Calculated properties

crystal & case & theory & remark & log10 of the reaction probability per collision (250 °C) \\
\hline
clean W(110) & reaction SiH3(NiPr2) → SiH2(NiPr2)* + H* (SiH3(NiPr2) = (diisopropylamino)silane), A = 1.13 nm², P = 10 Pa & transition-state theory on rev-vdW-DF2//r2SCAN+rVV10 & this method missed its lab check on sticking probabilities; an upper limit; no saddle was found & 0.0 \\
clean TiN(100) & reaction RuO4 → RuO3* + O* at a full inhibitor layer of benzenethiol (bound by PhSH → C6H5S* + ½ H2; 2.8 per nm²), less one molecule per cell,, A = 1.78 nm², P = 10 Pa & transition-state theory on optB88-vdW//r2SCAN+rVV10 & not checked against measurements; from a constrained structure, not a true saddle; the inhibitors move aside, over an unknown barrier; with estimated vibrations & 0.0 \\